Simulation summary

(001)-oriented Nb2Cu3O8 surface (P-1, No. 2), 11.5 Å thick film by HSE06 (remark: not the ground state) -> electron affinity χ 5.66 eV
ZrP2O6F2, v_F× in a sheet, supercell size: 33 atoms by HSE06 (remark: doubtful) -> electron affinity χ 3.97 eV
(101)-oriented Tl2SeBr6 surface (I4/m, No. 87), 11.8 Å thick film by GAM -> electron affinity χ 4.45 eV
(110)-oriented antifluorite dimagnesium carbide surface, 7.7 Å thick film by PBEsol -> electron affinity χ 3.67 eV
ScSbSe3, sheet by r2SCAN+rVV10 -> electron affinity χ 4.60 eV
(100)-oriented AuAgCs2Cl2Br4 surface (I4/mmm, No. 139), 3.8 Å thick film by PBEsol -> electron affinity χ 4.97 eV
HgCa2Br6 (C2/m, No. 12), nanosheet, 3L by r2SCAN+D3(BJ)-ATM -> electron affinity χ 4.93 eV
HfZrPtSe6 (Cm), sheet, 2 layers by LDA -> electron affinity χ 5.04 eV
BiTlNaRb, slab cut parallel to the (11-20) plane, ~11 Å thick, indexed on the ordered crystal's axes, outermost Na replaced by In by TM -> electron affinity χ 3.07 eV
(100)-oriented AgTeI surface (C2/m, No. 12), 10.9 Å thick film by LDA -> electron affinity χ 5.22 eV
Ge2SnF8 (C2/m, No. 12), nanosheet, 3L by rVV10 -> electron affinity χ 4.25 eV
In2Al3N5 (C2), (100) surface, 7.3 Å film by HSE06 -> electron affinity χ 3.03 eV
(100)-oriented MnAuCs2Br6 surface (I4/mmm, No. 139), 7.7 Å thick film by PBEsol -> electron affinity χ 4.91 eV
(11-20)-oriented InBP2 surface (P3m1, No. 156), 5.4 Å thick film by r2SCAN -> electron affinity χ 4.70 eV
(11-20)-oriented ordered Cs0.5Rb0.5LaO2 surface (P-6m2, No. 187), 3.7 Å thick film by r2SCAN -> electron affinity χ 0.68 eV
(010)-oriented TiGeN2O surface (Cc, No. 9), 9.0 Å thick film by AM05 -> electron affinity χ 3.04 eV
HfIn2O5, slab cut parallel to the (001) plane, approximately 11 Å thick, indexed in the unit cell of the ordered structure by r2SCAN -> electron affinity χ 3.74 eV
(11-20)-oriented PtSrTeO6 surface (P312, No. 149), 10.5 Å thick film by PBEsol -> electron affinity χ 5.26 eV
(100)-oriented Cd3S2Te surface (Imm2, No. 44), 4.3 Å thick film by HSE06 -> electron affinity χ 3.33 eV
(100)-oriented orthorhombic VYO3 surface, 8.4 Å thick film by r2SCAN -> electron affinity χ 3.15 eV
Ga5InSe5S (Cm, No. 8), nanosheet, 1L by HISS (remark: doubtful) -> electron affinity χ 3.40 eV
(101)-oriented PbCsCl2Br surface (P4/mbm, No. 127), 9.4 Å thick film by r2SCAN -> electron affinity χ 2.54 eV
Al2CS (I-42d), (110) surface, 5.3 Å film by HSE06 -> electron affinity χ 3.88 eV
Ba2SnTe3 (P-3m1), (11-20) surface, 7.1 Å film by PBEsol -> electron affinity χ 3.00 eV